DFT results

r²SCAN with semicore states run on amorphous indium-gallium oxide (1:5 In:Ga), O atom (bonded to 1 In and 2 Ga at 1.85 to 2.17 Å), melt-quench model no. 5, without defects (remark: such values missed their lab check; a learned potential made the glass) finished: oxygen-17 quadrupolar coupling C_Q = 6.25 MHz
PBEsol + transition-state theory with r²SCAN vibrations run on Ti adatom on the Si-terminated C54 TiSi2(011) surface, top atoms shifted to the lowest form found in the cut's own cell, with a the shortest axis and c the longest (remark: the same calculation in r2SCAN missed its lab check on pure metals' adatoms; its lowest form is Si vacancy plus Si adatom plus Ti adatom; a lower path may exist; a lower form of the defect may exist; this form of the face wouldn't be stable in equilibrium) finished: log10 of the defect diffusion coefficient along [-100] in cm²/s at 300 °C = -13.5, lg(δD) for surface mass transport parallel to [-100], δD in cm³/s, T = 100 °C, stoichiometric crystal = -33.2, lg(δD) for surface mass transport parallel to [-100], δD in cm³/s, T = 300 °C, stoichiometric crystal = -24.8, lg(δD) for surface mass transport parallel to [-100], δD in cm³/s, T = 400 °C, stoichiometric crystal = -22.5
ωB97M-V/SMD//B3LYP-D4 with no outer waters run on [Rh(C2O4)(H2O)4]+ in water, octahedral, singlet, ligand bound by 2 carboxyl O; ligand, in any protonation state: oxalate finished: orbital energy of the HOMO = -10.214 eV, lowest virtual orbital energy εL (possibly a diffuse state) = -0.214 eV, implicit solvation energy = -483.1 kJ/mol, molecular dipole moment referenced to the center of mass = 19.84 D
DD-PBE0 on HSE06 geometries run on baddeleyite (ZrO2), complex formed by a gallium-on-zirconium substitution and a niobium-on-zirconium substitution, charge -1, spin 1/2, about C1 symmetry, nucleus: Ga with 5 O at 1.93 to 2.09 Å, part of the defect, 3.15 Å from the atom with the most spin (remark: the sign means little, as η is near 1) finished: CQ(⁶⁹Ga) = 15.1 MHz
DD-PBE0 on HSE06 geometries run on wurtzite GaN, complex formed by a silicon-on-gallium substitution and a nitrogen self-interstitial, charge +1, spin 1/2, about Cs symmetry, nucleus: Ga with 4 N at 1.91 to 1.94 Å, 2.6 Å from the atom with the most spin (remark: the isotropic part lacks core polarization) finished: A_iso(⁶⁹Ga) = 110 MHz, ⁶⁹Ga anisotropic hyperfine parameter b (A∥ = a + 2b) = 17.3 MHz
r²SCAN ΔSCF on r²SCAN+rVV10 geometries run on clean Ir(111), C atom (in CH3; bonded to 3 H, and to Ir of the surface) of the adsorbed product of the step OMe* → O* + CH3* (earlier: OMe is adsorbed alone), areal coverage of 0.98 per square nanometer (remark: not checked against measurements; the product may have lower forms) finished: core-level C 1s binding-energy shift (relative to C bonded to 3 H and O in gaseous MeOH, after adding the adsorbate-free surface's work function) = -4.47 eV, initial-state part of the C 1s shift (relative to C bonded to 3 H and O in gaseous MeOH, after adding the adsorbate-free surface's work function) = -0.60 eV, final-state (screening) part of the C 1s shift (relative to C bonded to 3 H and O in gaseous MeOH, after adding the adsorbate-free surface's work function) = -3.87 eV
HSE06-D3(BJ)//r²SCAN+rVV10 run on monoclinic HfO2(-111) bearing 2.3 terminal OH and 2.3 bridging OH per nm² (hydroxylated), reaction O-H* + ZrI4 → O-ZrI3* + HI (first ligand exchange), 1.31 nm² supercell (remark: not checked against measurements; other bonds change too) finished: ΔE_rxn (separated reactants → separated products) = -2.29 eV, energy of reaction with all products still adsorbed, relative to the isolated reactants = -3.16 eV, desorption energy of the gaseous byproduct = 0.87 eV
r²SCAN+rVV10 run on β-Si3N4(0001) covered with NH2 (6.0 nm⁻²) and NH (6.0 nm⁻²), band of the C-C stretch of C bonded to three C and Ru (mixed with the antisymmetric deformation of CH3 bonded to C; one mode per cell) at the reacting site after the step Ru(dmbd)(CO)3 → Ru(dmbd)(CO)2* + CO (dmbd = 2,3-dimethylbutadiene), cell area 1.5 nm² (remark: the product may have lower forms) finished: average length of the bonds undergoing the stretching vibration = 1.417 angstrom, interatomic force constant along the bond axis, from the Cartesian Hessian = 29.2 eV/Å², fraction of the band's vibrational character from the assigned motion = 33 %
hybrid DFT (HSE06) run on extra O atom at an interstitial site near the amorphous La2O3/amorphous SiO2 interface, 5.3 Å from interface 1 in a-La2O3, coordinated by 3 La and 1 O in the +2 charge state and by 4 La in the -2 charge state (remark: one site in one model) finished: net spin moment of the cell at charge -1 = 1 μB, length of the shortest bond formed by the O atom, with La, charge state -1 = 2.321 angstrom, partial charge of the oxygen atom from intrinsic atomic orbitals, charge state -1 = -0.64 e, Hirshfeld spin on the main spin-bearing atom, O, q = -1 = 0.63 μB
LAK on r²SCAN geometries run on amorphous Ga-Zn oxide (Ga:Zn = 5:1), Ga atom (bonded to 5 O at 1.85 to 2.07 Å) (the lower in coupling of 2 such), defect-free, quenched sample 6 (remark: such values missed their lab check; a learned potential made the glass) finished: C_Q(⁷¹Ga) = -19.4 MHz
DFT (r2SCAN) run on ZB GaAs, complex formed by an oxygen-on-arsenic substitution and a hydrogen interstitial, charge 0, C3v symmetry, local vibrational mode: the 4th highest of 4 (remark: the cell may be too small; may lie within the host's longitudinal optical band) finished: KE(defect O)/KE(mode) = 0.60, fraction of the mode's kinetic energy on a Ga atom 2.00 Å from the defect's O atom (larger fraction of 2 such atoms) = 0.02, kinetic energy fraction of the mode localized on the smaller contributor of the 2 Ga neighbors at 2.00 Å from the defect O = 0.02, tilt of the defect O atom's oscillation direction away from ⟨111⟩ = 0 degrees
r²SCAN molecular dynamics run on adsorbate-free amorphous InGaZnO4, one impact of a neutral 15 eV Ar atom, incident at 90° to the surface plane, undeflected path 0.86 Å from O and 1.02 Å from Zn, respectively 2.0 and 2.0 Å beneath the highest host atom, depth positive below that atom, target temperature 0 K (remark: one trajectory, not a mean; a learned potential made the glass) finished: projectile depth in the 1.3 fs snapshot = -1.74 angstrom, projectile depth in the 8.9 fs snapshot = -1.09 angstrom, projectile depth in the 16.6 fs snapshot = -0.44 angstrom, projectile depth in the 24.4 fs snapshot = 0.21 angstrom, projectile depth in the 34.2 fs snapshot = 0.79 angstrom, projectile depth in the 38.6 fs snapshot = 0.88 angstrom